Simulation summary

[HSE06 with independent particles, at 2000 nm] monoclinic hexaindium heptasulfide in P21/m, wavelength: 2000: refractive index at 2000 nm, if that lies below the direct gap, on HSE06's bands = 2.876, birefringence at 2000 nm, if that lies below the direct gap, on HSE06's bands = 0.087